NbWSe₄ (space group P6̄m2), Cl(Se) (next to 3 Nb), 1 in 16; rVV10; density of states within about 0.4 eV of the Fermi level: 0.315 states/eV per atom
NaCl, (110) film, about 8 Å thick, with Li for the outermost Na; LAK; electron affinity: 2.06 eV
CuBiOTe (space group P4/nmm), (100)-oriented surface, 8.0 Å film; r2SCAN meta-GGA (remark: doubtful: it includes the strain energy of another functional's geometry); surface energy: 0.38 J/m2
ordered Ga₀.₅Al₀.₅N (space group P3m1), In(Ga) (site 1 of 2), 1 in 8; MACE-MPA-0 (machine-learned potential); substitution energy: 1.67 eV
Ga₃Al₃P₅As (space group P1), Sn(Al) (next to 2 As and 2 P), 1 in 6; DFT (PBE) (remark: doubtful); substitution energy: 1.97 eV
In₂GaAl₉N₁₂ (space group P31m); DFT (PBEsol); energy of formation: -1.14 eV/atom
NbSe₂ (space group P6₃/mmc); r²SCAN+D3(BJ)-ATM; density of states within about 0.2 eV of the Fermi level: 0.891 states/eV per atom
Ag (space group Fm-3m); DFT (PBE); bulk modulus: 91 GPa; vs experimental value: bulk modulus 103.6 GPa